Calculations on a (11-20)-oriented surface of ordered Ba0.5Sr0.5F2 (R-3m) (slab thickness = 6.4 Å) with PBEsol yield an electron affinity (EA) of 0.95 eV.

Calculations on the neutral nitrogen interstitial in C15 Laves phase Pd2Ba (24-atom supercell, Pd-rich conditions) with PBEsol yield an energy of formation of 1.12 eV.